Calculated properties

gas-phase reaction Fe(C2Me2)(CO)4 → Fe(CO)4 + butyne, C2Me2: 2-butyne, butyne: 2-butyne / PBE0-D3(BJ) (remark: this method missed its lab check; a ground state's spin is unsure) / bond dissociation energy at 298 K (as an enthalpy): 103.9 kJ mol⁻¹ / reaction entropy change at 298 K, 1 bar: 194 J/(mol K)
the gas-phase reaction NbF5(OMe2) → NbF5 + Me2O / ωB97M-V//PBE0-D3(BJ) (remark: not checked against measurements) / bond dissociation energy at 298 K (as an enthalpy): 97.8 kJ mol⁻¹ / ΔG (298 K, 1 bar): 53 kJ mol⁻¹ / ΔG (500 K, 1 bar): 22 kJ mol⁻¹ / ΔG (700 K, 1 bar): -8 kJ mol⁻¹
gas-phase reaction LaCp2(NEtMe) → LaCp2 + NEtMe / ωB97M(2)//PBE0-D3(BJ) (remark: not checked against measurements) / bond dissociation energy at 298 K (as an enthalpy): 338.1 kJ mol⁻¹
gas-phase reaction Mo(CO)5(NCMe) → Mo(CO)4(NCMe) + CO, NCMe: acetonitrile / r2SCAN-D4//PBE0-D3(BJ) (remark: this method missed its lab check) / bond dissociation energy at 298 K (as an enthalpy): 161.3 kJ mol⁻¹
gas-phase reaction TiF4(NH2Me) → TiF4 + MeNH2 / r2SCAN-D4//PBE0-D3(BJ) (remark: not checked against measurements) / bond dissociation energy at 298 K (as an enthalpy): 87.7 kJ mol⁻¹
gas-phase reaction Ti(MeCp)(OtBu)3 → Ti(MeCp)(OtBu)2 + OtBu / ωB97M-V//PBE0-D3(BJ) (remark: not checked against measurements) / bond dissociation energy at 298 K (as an enthalpy): 347.0 kJ mol⁻¹ / ΔG (298 K, 1 bar): 284 kJ mol⁻¹ / ΔG (500 K, 1 bar): 238 kJ mol⁻¹ / ΔG (700 K, 1 bar): 193 kJ mol⁻¹
gas-phase reaction Mn(guan)2 → Mn(guan) + guan, guan: N,N'-diisopropyl-2-dimethylamidoguanidinato / PBE0-D3(BJ) (remark: not checked against measurements) / bond dissociation energy at 298 K (as an enthalpy): 375.0 kJ mol⁻¹ / reaction entropy change at 298 K, 1 bar: 226 J/(mol K)
gas-phase reaction ZrCl3(acac) → ZrCl3 + acac, acac: acetylacetonato / ωB97M(2)//PBE0-D3(BJ) (remark: not checked against measurements) / bond dissociation energy at 298 K (as an enthalpy): 502.3 kJ mol⁻¹
gas-phase reaction Pt(CO)3(py) → Pt(CO)2(py) + CO, py: pyridine / PBE0-D3(BJ) (remark: not checked against measurements) / bond dissociation energy at 298 K (as an enthalpy): 72.3 kJ mol⁻¹ / reaction entropy change at 298 K, 1 bar: 143 J/(mol K)
gas-phase reaction Ga(OSiMe3)3 → Ga(OSiMe3)2 + OSiMe3 / ωB97M(2)//PBE0-D3(BJ) (remark: not checked against measurements) / bond dissociation energy at 298 K (as an enthalpy): 454.5 kJ mol⁻¹
gas-phase reaction AlH2(NH2) → AlH2 + NH2 / r2SCAN-D4//PBE0-D3(BJ) (remark: not checked against measurements) / bond dissociation energy at 298 K (as an enthalpy): 435.1 kJ mol⁻¹
gas-phase reaction ScCl2(NMe2) → ScCl2 + NMe2 / PBE0-D3(BJ) (remark: not checked against measurements) / bond dissociation energy at 298 K (as an enthalpy): 363.1 kJ mol⁻¹ / reaction entropy change at 298 K, 1 bar: 181 J/(mol K)
gas-phase reaction Zr(iBu)(OMe)3 → Zr(OMe)3 + iBu / CCSD(T)//PBE0-D3(BJ) (remark: not checked against measurements) / bond dissociation energy at 298 K (as an enthalpy): 283.9 kJ mol⁻¹
gas-phase reaction Ni(MeCp)(allyl) → Ni(MeCp) + allyl / PBE0-D3(BJ) (remark: not checked against measurements) / bond dissociation energy at 298 K (as an enthalpy): 295.3 kJ mol⁻¹ / reaction entropy change at 298 K, 1 bar: 196 J/(mol K)
the gas-phase reaction AuCl(C2H4) → AuCl + C2H4 / ωB97M(2)//PBE0-D3(BJ) (remark: this method missed its lab check) / bond dissociation energy at 298 K (as an enthalpy): 202.6 kJ mol⁻¹
gas-phase reaction NbF5(py) → NbF5 + pyridine, py: pyridine / r2SCAN-D4//PBE0-D3(BJ) (remark: not checked against measurements) / bond dissociation energy at 298 K (as an enthalpy): 122.8 kJ mol⁻¹